crystal & space group & system & functional & remark & result & experiment \\
\hline
CaSc$_2$O$_4$ & Fd$\bar{3}$m & - & LDA & doubtful: it includes the strain energy of another functional's geometry & formation energy -3.74 eV per atom & - \\
Cs$_4$TlBr$_5$ & I4 & - & PBEsol & - & lowest optical phonon at the zone centre (negative if imaginary) 28.28 cm⁻¹; mean electronic relative permittivity 2.982; long-wavelength refractive index (mean over directions) 1.727; birefringence (extraordinary less ordinary index) -0.006 & - \\
Li$_3$PS$_4$ & I$\bar{4}$2m & - & PBEsol & - & formation energy -0.95 eV per atom & - \\
CaAgSeCl & R-3m & - & HSE06+D3 & - & density 4.402 g/cm³; mean distance to the nearest neighbour 2.749 Å; lattice constant a 4.272 Å; lattice constant c 37.57 Å; mean distance from the Cl site to its 3 nearest neighbours 2.778 Å & - \\
ScZrRuCo & F$\bar{4}$3m & - & PET-OMat-S (machine-learned potential) & - & shear modulus (Hill average) 60.98 GPa; Young's modulus (Hill average) 160.3 GPa; elastic constant C11 234.7 GPa; elastic constant C12 98.65 GPa; elastic constant C44 56.70 GPa; Poisson's ratio (Hill average) 0.314 & - \\
V$_2$Pd & Fmmm & - & SCAN+rVV10 & - & volume 13.5 Å³ per atom & - \\
V$_3$Al & P4/mmm & - & r2SCAN & - & density of states within about 0.4 eV of the Fermi level 0.800 states/eV per atom & - \\
wurtzite BP & - & - & r2SCAN & doubtful & long-wavelength refractive index (mean over directions) 2.946 & BP (zincblende, F-43m): refractive index 3.1 (visible range) \\
Pt$_2$Cu$_5$Ag & I4/mmm & - & HSE12 & - & volume 13.5 Å³ per atom & - \\
HfV$_2$N & P4/nmm & - & PET-OMat-S (machine-learned potential) & - & bulk modulus 201 GPa & - \\
Ba$_2$Cu$_2$HfSe$_5$ & C2/m & - & r2SCAN & doubtful: the gap is so narrow that the bands may be inverted & hole mass (harmonic mean over directions) 0.467 m_e & - \\
Hg$_4$SSe$_2$Te & P$\bar{4}$m2 & - & PBEsol & - & elastic constant C44 20.53 GPa; Poisson's ratio (Hill average) 0.372; longitudinal speed of sound in a polycrystal 2.957 km/s; transverse speed of sound in a polycrystal 1.334 km/s; elastic Debye temperature 145.3 K & - \\
MgRuIrAl & F$\bar{4}$3m & - & LDA & - & formation energy -0.41 eV per atom & - \\
LaIrZn & P$\bar{6}$m2 & - & RPA@r²SCAN & - & formation energy -0.51 eV per atom & - \\
GeS$_2$ & Fdd2 & +1.6% axial strain along [010] at fixed cross-section & r2SCAN & - & calculated smallest direct gap 2.884 eV & - \\
MoMn$_2$Al & Fm$\bar{3}$m & - & LAK & doubtful & volume 15.3 Å³ per atom & - \\